NbPdSi in Pnma, vanadium-on-Nb substitution, 25% V doping / HSE06 / density of states within about 0.4 eV of the Fermi level 0.424 states/eV per atom